First-principles data

compound & case & functional & Bi 6p character of the vertically ionized orbital [%] & Br 4p character of the vertically ionized orbital [%] & root-mean-square orbital radius r$_{rms}$ of the electron removed by vertical ionization [Å] \\
\hline
gaseous BiBr2 & name: bismuth dibromide & ωB97M-V//ωB97X-D3(BJ) & 77 & 20 & 2.0 \\